Compound	Symmetry	System	Theory	Result
As12 Tc1 W5	P1, No. 1	-	r2SCAN meta-GGA	ρ 10.43 g/cm³; E_hull (compound itself excluded from the hull) 35 meV per atom; E_coh 4.56 eV per atom; electronic DOS g(E_F) 0.36 per eV per atom
MgRu(SO4)2	C2/m	-	HSEsol	computed E_g (direct) 3.47 eV; computed band gap in the presence of spin-orbit coupling 3.43 eV; ρ 4.04 g/cm³; E_hull (compound itself excluded from the hull) 47 meV per atom
Ba1 In1 Pd1 Pt1 Tl1	P4/nmm, No. 129	(112) facet	r2SCAN meta-GGA	work function 3.5 eV
Ba2 H4 Pd1	I4/mmm, No. 139	(102) facet	r2SCAN+rVV10	γ_surf 0.6 J m⁻²
N5 Ti4	P-4m2, No. 115	-	r2SCAN meta-GGA	cell volume per atom 11 Å³/atom
Ba3 Bi3 Ge2 H3 O3	C2/m, No. 12	-	HSE06 hybrid DFT	computed E_g (direct) 0.27 eV
C1 Lu5 Si3	P63/mcm, No. 193	(10-11) facet	r2SCAN meta-GGA	γ_surf 1.4 J m⁻²
Be3 Si1 W2	Cmcm, No. 63	-	r2SCAN meta-GGA	cell volume per atom 11 Å³/atom